Compound	System	Method	Remark	Shortest interfacial Cl–Si bond, adsorbate Cl to surface Si [Å]
atomic Cl adsorbed on Si-terminated TaSi2(10-12) precovered with 5.9 Si per nm²	1.53 nm² cell	rev-vdW-DF2	the search may have missed a lower arrangement of the layer	2.09
atomic Cl adsorbed on Si-terminated Mo3Si(110) precovered with 5.9 O per nm²	1.35 nm² cell	rev-vdW-DF2	-	2.10
atomic chlorine on the silicon-terminated (112) face of tetragonal MoSi2 precovered with iodine at 5.6 atoms/nm²	1.24 nm² cell	rev-vdW-DF2	the surface itself rearranges; the search may have missed a lower arrangement of the layer	2.10